Simulation summary

We ran PET-OMAD-S (machine-learned potential) on ordered SnZr0.5Ti0.5S2Se2 (No. 2) (remark: doubtful: it includes the strain energy of another functional's geometry) and found that its energy of mixing ΔE_mix (reference states: SnZrS2Se2 and SnTiS2Se2, both in space group C2/m) is 4.504 meV atom⁻¹.